PBE run on NaCuO in P4/mmm, no. 123 finished: bulk modulus = 58 GPa